DFT results

* tetragonal MgInGaSe$_{4}$ (I$\bar{4}$): r2SCAN+rVV10 shear modulus 17.4 GPa, E 44.9 GPa, Poisson's ratio ν 0.29, crystal density 4.62 g/cc, incompressibility K 35.4 GPa, universal anisotropic index 1.5